First-principles data

Compound	Space group	System	Theory	Remark	Result
C	Fd-3m, #227	substitutional Ag dopant (Ag_C), charge state 0, 3 unpaired spins, defect concentration 1e20 cm⁻³	HSE06 (partly with r²SCAN force constants) + T-matrix and Boltzmann transport	the same calculation in r2SCAN missed its lab check; leaves out scattering by the defect's spin or reorientation; from a small supercell, whose images affect the defect strongly	average phonon-defect relaxation rate 1/τ at 4 THz, force-constant change only 0.33 ns⁻¹; average phonon-defect relaxation rate 1/τ at 6 THz, force-constant change only 1.9 ns⁻¹; average phonon-defect relaxation rate 1/τ at 8 THz, force-constant change only 7.9 ns⁻¹; average phonon-defect relaxation rate 1/τ at 12 THz, force-constant change only 290 ns⁻¹; average phonon-defect relaxation rate 1/τ at 16 THz, force-constant change only 120 ns⁻¹; average phonon-defect relaxation rate 1/τ at 24 THz, force-constant change only 100 ns⁻¹
rutile SnO₂	-	Zr-for-Sn substitution (Zr_Sn), uncharged defects, concentration 1×10^20 cm^-3	r²SCAN + T-matrix and Boltzmann transport	this method missed its lab check	average phonon-defect relaxation rate 1/τ at 1.5 THz, force-constant change only 0.25 ns⁻¹; average phonon-defect relaxation rate 1/τ at 2 THz, force-constant change only 2.3 ns⁻¹; average phonon-defect relaxation rate 1/τ at 3 THz, force-constant change only 36 ns⁻¹; average phonon-defect relaxation rate 1/τ at 4 THz, force-constant change only 24 ns⁻¹; average phonon-defect relaxation rate 1/τ at 6 THz, force-constant change only 11 ns⁻¹; average phonon-defect relaxation rate 1/τ at 8 THz, force-constant change only 21 ns⁻¹
monoclinic Ga₂O₃	-	Au-for-Ga substitution (Au_Ga), octahedral Ga site, +2 charge state, free-carrier scattering neglected, defect concentration 1×10²⁰ cm⁻³	HSE06 (partly with r²SCAN force constants) + T-matrix and Boltzmann transport	the same calculation in r2SCAN missed its lab check on dopants that give free carriers; the defect's scattering is probably a little low; the longest shear waves are probably too slow	average phonon-defect relaxation rate 1/τ at 1 THz, force-constant change only 0.22 ns⁻¹
BN	F-43m	interstitial F, charge -1, no free-carrier scattering, 1e20 defects/cm³	PBEsol (partly with r²SCAN force constants) + T-matrix and Boltzmann transport	the same calculation in r2SCAN missed its lab check on dopants that give free carriers; the defect's scattering is probably a little low	average phonon-defect relaxation rate 1/τ at 3 THz, force-constant change only 0.50 ns⁻¹; average phonon-defect relaxation rate 1/τ at 4 THz, force-constant change only 1.7 ns⁻¹; average phonon-defect relaxation rate 1/τ at 6 THz, force-constant change only 9.5 ns⁻¹; average phonon-defect relaxation rate 1/τ at 8 THz, force-constant change only 34 ns⁻¹; average phonon-defect relaxation rate 1/τ at 12 THz, force-constant change only 280 ns⁻¹; average phonon-defect relaxation rate 1/τ at 16 THz, force-constant change only 200 ns⁻¹
sapphire (Al₂O₃)	-	Au-for-Al substitution (Au_Al), charge state -2, off-center Au, free-carrier scattering neglected, defect concentration 1×10²⁰ cm⁻³	r²SCAN + T-matrix and Boltzmann transport	this method missed its lab check on dopants that give free carriers; the defect's scattering is probably a little low	average phonon-defect relaxation rate 1/τ at 2 THz, force-constant change only 1.6 ns⁻¹; average phonon-defect relaxation rate 1/τ at 3 THz, force-constant change only 8.3 ns⁻¹; average phonon-defect relaxation rate 1/τ at 4 THz, force-constant change only 33 ns⁻¹; average phonon-defect relaxation rate 1/τ at 6 THz, force-constant change only 280 ns⁻¹; average phonon-defect relaxation rate 1/τ at 8 THz, force-constant change only 200 ns⁻¹; average phonon-defect relaxation rate 1/τ at 12 THz, force-constant change only 230 ns⁻¹
monoclinic HfO₂	-	Zr-for-Hf substitution (Zr_Hf), uncharged defects, concentration 1×10^20 cm^-3	r²SCAN + T-matrix and Boltzmann transport	this method missed its lab check; the host's anharmonic force constants fit less well than usual	average phonon-defect relaxation rate 1/τ at 1.5 THz, force-constant change only 0.019 ns⁻¹; average phonon-defect relaxation rate 1/τ at 2 THz, force-constant change only 0.055 ns⁻¹; average phonon-defect relaxation rate 1/τ at 3 THz, force-constant change only 0.34 ns⁻¹; average phonon-defect relaxation rate 1/τ at 4 THz, force-constant change only 0.76 ns⁻¹; average phonon-defect relaxation rate 1/τ at 6 THz, force-constant change only 0.79 ns⁻¹; average phonon-defect relaxation rate 1/τ at 8 THz, force-constant change only 4.5 ns⁻¹
wurtzite AlN	-	B-for-N substitution (B_N), -2 charge state, 1 × 10²⁰ defects per cm³, excluding phonon scattering by free carriers	HSE06 (partly with r²SCAN force constants) + T-matrix and Boltzmann transport	the same calculation in r2SCAN missed its lab check on dopants that give free carriers; the defect's scattering is probably a little low; the change in the bonds probably reaches beyond the atoms calculated	average phonon-defect relaxation rate 1/τ at 2 THz, force-constant change only 0.54 ns⁻¹; average phonon-defect relaxation rate 1/τ at 3 THz, force-constant change only 4.0 ns⁻¹; average phonon-defect relaxation rate 1/τ at 4 THz, force-constant change only 110 ns⁻¹; average phonon-defect relaxation rate 1/τ at 6 THz, force-constant change only 64 ns⁻¹; average phonon-defect relaxation rate 1/τ at 8 THz, force-constant change only 91 ns⁻¹; average phonon-defect relaxation rate 1/τ at 12 THz, force-constant change only 88 ns⁻¹
zinc-blende InP	F-43m	interstitial H, charge -1, no free-carrier scattering, 1e20 defects/cm³	r²SCAN + T-matrix and Boltzmann transport	this method missed its lab check on dopants that give free carriers; the defect's scattering is probably a little low; rough, as an atom is too loosely held to be harmonic	average phonon-defect relaxation rate 1/τ at 0.5 THz, force-constant change only 2.5 ns⁻¹; average phonon-defect relaxation rate 1/τ at 1 THz, force-constant change only 100 ns⁻¹; average phonon-defect relaxation rate 1/τ at 1.5 THz, force-constant change only 24 ns⁻¹; average phonon-defect relaxation rate 1/τ at 2 THz, force-constant change only 48 ns⁻¹; average phonon-defect relaxation rate 1/τ at 3 THz, force-constant change only 30 ns⁻¹
wurtzite ZnO	-	Ti-for-Zn substitution (Ti_Zn), +2 charge state, 1 × 10²⁰ defects per cm³, excluding phonon scattering by free carriers	PBEsol (partly with r²SCAN force constants) + T-matrix and Boltzmann transport	the same calculation in r2SCAN missed its lab check on dopants that give free carriers; the defect's scattering is probably a little low	average phonon-defect relaxation rate 1/τ at 1.5 THz, force-constant change only 1.4 ns⁻¹; average phonon-defect relaxation rate 1/τ at 2 THz, force-constant change only 4.9 ns⁻¹; average phonon-defect relaxation rate 1/τ at 3 THz, force-constant change only 40 ns⁻¹; average phonon-defect relaxation rate 1/τ at 4 THz, force-constant change only 47 ns⁻¹
diamond-cubic Ge	Fd-3m, #227	substitutional Bi dopant (Bi_Ge), +1 charge state, 1 × 10²⁰ defects per cm³, excluding phonon scattering by free carriers	r²SCAN + T-matrix and Boltzmann transport	this method missed its lab check on dopants that give free carriers	average phonon-defect relaxation rate 1/τ at 0.5 THz, force-constant change only 0.0042 ns⁻¹; average phonon-defect relaxation rate 1/τ at 1 THz, force-constant change only 0.082 ns⁻¹; average phonon-defect relaxation rate 1/τ at 1.5 THz, force-constant change only 0.87 ns⁻¹; average phonon-defect relaxation rate 1/τ at 2 THz, force-constant change only 18 ns⁻¹; average phonon-defect relaxation rate 1/τ at 3 THz, force-constant change only 18 ns⁻¹; average phonon-defect relaxation rate 1/τ at 4 THz, force-constant change only 3.3 ns⁻¹
ZnInGaO₄	R3m, #160	Fe-for-Zn substitution (Fe_Zn), ordered cell, 1 × 10²⁰ defects per cm³, each with charge +1 and 5 unpaired electrons, no phonon scattering by free carriers	r²SCAN + T-matrix and Boltzmann transport	this method missed its lab check on dopants that give free carriers; the defect's scattering is probably a little low; leaves out scattering by the defect's spin or reorientation; the real, disordered material conducts heat much less well	average phonon-defect relaxation rate 1/τ at 0.5 THz, force-constant change only 0.0027 ns⁻¹; average phonon-defect relaxation rate 1/τ at 1 THz, force-constant change only 0.040 ns⁻¹; average phonon-defect relaxation rate 1/τ at 1.5 THz, force-constant change only 0.25 ns⁻¹; average phonon-defect relaxation rate 1/τ at 2 THz, force-constant change only 1.1 ns⁻¹; average phonon-defect relaxation rate 1/τ at 3 THz, force-constant change only 14 ns⁻¹; average phonon-defect relaxation rate 1/τ at 4 THz, force-constant change only 13 ns⁻¹
zinc-blende InAs	F-43m	P on As's site, neutral, 1e20 defects/cm³	r²SCAN + T-matrix and Boltzmann transport	this method missed its lab check; the host's gap nearly or wholly closes in this functional	average phonon-defect relaxation rate 1/τ at 0.5 THz, force-constant change only 0.0016 ns⁻¹; average phonon-defect relaxation rate 1/τ at 1 THz, force-constant change only 0.057 ns⁻¹; average phonon-defect relaxation rate 1/τ at 1.5 THz, force-constant change only 2.4 ns⁻¹; average phonon-defect relaxation rate 1/τ at 2 THz, force-constant change only 5.2 ns⁻¹
zinc-blende GaP	F-43m	As on Ga's site, charge +2, no free-carrier scattering, 1e20 defects/cm³	r²SCAN + T-matrix and Boltzmann transport	this method missed its lab check on dopants that give free carriers; the defect's scattering is probably a little low	average phonon-defect relaxation rate 1/τ at 0.5 THz, force-constant change only 0.0017 ns⁻¹; average phonon-defect relaxation rate 1/τ at 1 THz, force-constant change only 0.029 ns⁻¹; average phonon-defect relaxation rate 1/τ at 1.5 THz, force-constant change only 0.16 ns⁻¹; average phonon-defect relaxation rate 1/τ at 2 THz, force-constant change only 0.86 ns⁻¹; average phonon-defect relaxation rate 1/τ at 3 THz, force-constant change only 28 ns⁻¹
c-BP	-	As-for-B substitution (As_B), defect charge +1, spin moment 1 μ_B, 1×10²⁰ defects per cm³, phonon-electron scattering not included	r²SCAN + T-matrix and Boltzmann transport	this method missed its lab check on dopants that give free carriers; leaves out scattering by the defect's spin or reorientation	average phonon-defect relaxation rate 1/τ at 1.5 THz, force-constant change only 0.11 ns⁻¹; average phonon-defect relaxation rate 1/τ at 2 THz, force-constant change only 0.37 ns⁻¹; average phonon-defect relaxation rate 1/τ at 3 THz, force-constant change only 2.5 ns⁻¹; average phonon-defect relaxation rate 1/τ at 4 THz, force-constant change only 15 ns⁻¹; average phonon-defect relaxation rate 1/τ at 6 THz, force-constant change only 200 ns⁻¹; average phonon-defect relaxation rate 1/τ at 8 THz, force-constant change only 110 ns⁻¹
Si-I	-	substitutional I dopant (I_Si), +1 charge state, 1 × 10²⁰ defects per cm³, excluding phonon scattering by free carriers	r²SCAN + T-matrix and Boltzmann transport	this method missed its lab check on dopants that give free carriers; rough, as its electronic state depends on the k-points	average phonon-defect relaxation rate 1/τ at 1 THz, force-constant change only 0.41 ns⁻¹; average phonon-defect relaxation rate 1/τ at 1.5 THz, force-constant change only 2.3 ns⁻¹; average phonon-defect relaxation rate 1/τ at 2 THz, force-constant change only 9.5 ns⁻¹; average phonon-defect relaxation rate 1/τ at 3 THz, force-constant change only 210 ns⁻¹; average phonon-defect relaxation rate 1/τ at 4 THz, force-constant change only 170 ns⁻¹; average phonon-defect relaxation rate 1/τ at 6 THz, force-constant change only 140 ns⁻¹
monoclinic ZrO2	P21/c	Al on Zr's site, charge -1, no free-carrier scattering, 1e20 defects/cm³	r²SCAN + T-matrix and Boltzmann transport	this method missed its lab check on dopants that give free carriers; the defect's scattering is probably a little low; the host's anharmonic force constants fit less well than usual	average phonon-defect relaxation rate 1/τ at 1.5 THz, force-constant change only 2.1 ns⁻¹; average phonon-defect relaxation rate 1/τ at 2 THz, force-constant change only 8.0 ns⁻¹; average phonon-defect relaxation rate 1/τ at 3 THz, force-constant change only 110 ns⁻¹; average phonon-defect relaxation rate 1/τ at 4 THz, force-constant change only 120 ns⁻¹; average phonon-defect relaxation rate 1/τ at 6 THz, force-constant change only 100 ns⁻¹; average phonon-defect relaxation rate 1/τ at 8 THz, force-constant change only 140 ns⁻¹